DFT results

N12-SX gives the (010) facet of orthorhombic La2LiO3H (Immm, orthorhombic) (thickness t = 5.6 Å) (remark: doubtful: it includes the strain energy of another functional's geometry) a surface energy σ of 1.15 J m⁻². TASK gives orthorhombic Au2KAsSe4 (I222, orthorhombic) an optical transition energy (median) of 5.383 eV.